DFT results

* calcium vanadium oxide (Ca₆VO₈) [Fm3̄m]: r²SCAN energy of formation -3.12 eV per atom
* Ba-Y-Tl compound BaYTl₂ [Fm3̄m], non-spin-polarized: r²SCAN energy of formation -0.36 eV per atom
* cobalt aluminum silicide (Co₆Al₅Si) [Cmmm]: r²SCAN energy of formation -0.54 eV per atom
* magnesium bismuthate [P4₂/mnm]: r²SCAN energy of formation -1.39 eV per atom
* triclinic DCPA [P1]: r²SCAN energy of formation -2.59 eV per atom [lab value: CaHPO4 (triclinic, P-1): formation enthalpy -2.684 eV/atom]
* zinc tin sulfide (Zn₂SnS₄) [I4̄2m]: HSE energy of formation -0.71 eV per atom
* Y-Cu compound Y₃Cu [Pnma]: r²SCAN energy of formation -0.11 eV per atom
* Zr(SeO3)2 [P21/c]: r²SCAN energy of formation -1.77 eV per atom [lab value: Zr(SeO3)2 (phase not stated): formation enthalpy -1609.5 kJ/mol (298.15 K, HF solution calorimetry)]